Simulation summary

Formula; Space group; Case; Method; Remark; Result
Li3K2Br5; C2/m, no. 12; neutral fluorine in an interstitial position (F_i), supercell of 30 atoms; GGA-PBEsol; -; "net spin magnetization integrated over the cell 1 Bohr magnetons; largest local spin magnetic moment μ_spin 0.345 Bohr magnetons"
Mg2PN3; Cmc21; Fe substituting for P, 1 in 6; r2SCAN meta-GGA; -; "net spin magnetization integrated over the cell 3 Bohr magnetons; largest local spin magnetic moment μ_spin 2.255 Bohr magnetons"
Na5BrI4; I4/mmm, no. 139; sulfur at the iodine position (S_I) (site 2 of 2), 1 of 12 replaced; DFT-LDA; -; "net spin magnetization integrated over the cell 1 Bohr magnetons; largest local spin magnetic moment μ_spin 0.745 Bohr magnetons"
Al2Fe3Si3; P-1, no. 2; tantalum at the aluminum position (Ta_Al) (13-fold site), 1 of 8 replaced; r2SCAN meta-GGA; doubtful; "net spin magnetization integrated over the cell 2 Bohr magnetons; largest local spin magnetic moment μ_spin 1.048 Bohr magnetons"
CaFeTaO5; C2/c; neutral O vacancy (site 1 of 3), 32-atom cell; DFT-LDA; -; "net spin magnetization integrated over the cell 0.065 Bohr magnetons; largest local spin magnetic moment μ_spin 3.535 Bohr magnetons"
titanium trisulfide; P21/m, no. 11; gold at the titanium position (Au_Ti), 1 of 8 replaced; rVV10; doubtful: the moment doesn't fit the electron count, so bands are partly filled on this k-mesh; "net spin magnetization integrated over the cell 0.785 Bohr magnetons; largest local spin magnetic moment μ_spin 0.158 Bohr magnetons"
H2FePO5; C2/c; N substituting for O (next to 2 H), 10% N; GGA-PBEsol; not the ground state; "net spin magnetization integrated over the cell 8.957 Bohr magnetons; largest local spin magnetic moment μ_spin 3.537 Bohr magnetons"
gadolinium pyrosilicate; C2/m, no. 12; neutral hydrogen in an interstitial position (H_i), supercell of 33 atoms; GGA-PBEsol; -; "net spin magnetization integrated over the cell 41 Bohr magnetons; largest local spin magnetic moment μ_spin 6.738 Bohr magnetons"
V2AlF9; P-3m1; Ti substituting for V, 1 in 6; BEEF-vdW; -; "net spin magnetization integrated over the cell 11 Bohr magnetons; largest local spin magnetic moment μ_spin 2.009 Bohr magnetons"
Fe3PtNi4; R-3m; neutral Ni vacancy (next to 6 Fe and 6 Ni), 32-atom cell; HSE06 hybrid DFT; doubtful; net spin magnetization integrated over the cell 53.23 Bohr magnetons
CaHBr2; P-1, no. 2; tellurium at the bromine position (Te_Br) (site 2 of 2), 1 of 16 replaced; DFT-LDA; -; "net spin magnetization integrated over the cell 1 Bohr magnetons; largest local spin magnetic moment μ_spin 0.761 Bohr magnetons"
CaZr2TeO8; Cmmm; P substituting for O (next to 1 Ca, 1 O and 2 Zr), 12.5% P; LDA (VWN); -; "net spin magnetization integrated over the cell 1 Bohr magnetons; largest local spin magnetic moment μ_spin 0.433 Bohr magnetons"